When the (100) surface of ordered Cd$_{0.8}$Zn$_{0.2}$S (Imm2) (4.0 Å thick) is calculated with DFT-r2SCAN, the E$_{vac}$ − E$_{CBM}$ is 3.64 eV.

When the (100) surface of KTlS (potassium thallium sulfide) (P2$_{1}$/m) (16.7 Å thick) is calculated with DFT (LDA), the E$_{vac}$ − E$_{CBM}$ is 2.25 eV.

When the (010) surface of Ca2FeReO6 (P21/c) (5.5 Å film) is calculated with DFT-PBEsol, the E$_{vac}$ − E$_{CBM}$ is 4.25 eV.

We ran HISS on the (010) surface of dicopper trioxide (Fdd2) (8.9 Å thick) and found that its E$_{vac}$ − E$_{CBM}$ is 6.51 eV.